{"compound": "Ba2TiO4", "space_group": "Fddd", "method": "an optimally tuned hybrid (PBE-based)", "tuned percentage of short-range HF exchange [%]": 23.9, "Wannier spread Ω of the orbital used for tuning [Å²]": 1.55}
{"compound": "Ruddlesden–Popper Cs2SnI2Cl2", "method": "an optimally tuned hybrid (PBE-based)", "tuned percentage of short-range HF exchange [%]": 48.3, "Wannier spread Ω of the orbital used for tuning [Å²]": 2.56}
{"compound": "MgCd2WO6", "space_group": "R3", "method": "an optimally tuned hybrid (PBE-based)", "tuned percentage of short-range HF exchange [%]": 24.0, "Wannier spread Ω of the orbital used for tuning [Å²]": 1.08}
{"compound": "BaSrTiO4", "space_group": "Cmcm", "method": "an optimally tuned hybrid (PBE-based)", "tuned percentage of short-range HF exchange [%]": 24.5, "Wannier spread Ω of the orbital used for tuning [Å²]": 1.24}